First-principles data

We ran PBEsol on strontium magnesium ruthenium silicide (Sr2MgRuSi2) [#129] and found that its bulk modulus is 52 GPa.